Calculated properties

With hybrid DFT (HSE06), we obtain for NaAg2TiF7 in Cm, #8 (remark: doubtful: it includes the strain energy of another functional's geometry) an energy relative to the composition-weighted average of Ag3TiF7 and Na3TiF7 in their R3m forms of -5.599 meV per atom.